DFT results

* Ba₄MgGe₂N₆ (space group Fddd): r²SCAN EFG tensor eigenvalue Vzz for Mg 4.76 ×10²¹ V/m², quadrupole asymmetry parameter for magnesium 0.09, modulus of the magnesium nuclear quadrupole coupling e²Qq/h 22.9 MHz, highest pure quadrupole resonance frequency of magnesium 6.86 MHz, EFG tensor eigenvalue Vzz for Ge 7.97 ×10²¹ V/m², quadrupole asymmetry parameter for germanium 0.43
* RhAuZn (space group P6₃/mmc): r²SCAN EFG tensor eigenvalue Vzz for Rh 1.77 ×10²¹ V/m², quadrupole asymmetry parameter for rhodium 0.00, EFG tensor eigenvalue Vzz for Zn 1.02 ×10²¹ V/m², quadrupole asymmetry parameter for zinc 0.00, modulus of the zinc nuclear quadrupole coupling e²Qq/h 3.02 MHz, highest pure quadrupole resonance frequency of zinc 0.906 MHz